cubic boron nitride (BN) (F-43m), V_N-H_i complex, spin-1/2 defect with charge +1 in a roughly C_3v configuration by DD-PBE0 on HSE06 geometries => spin population summed over all B atoms 0.71 electrons, spin population summed over all H atoms 0.17 electrons, spin population summed over all N atoms 0.13 electrons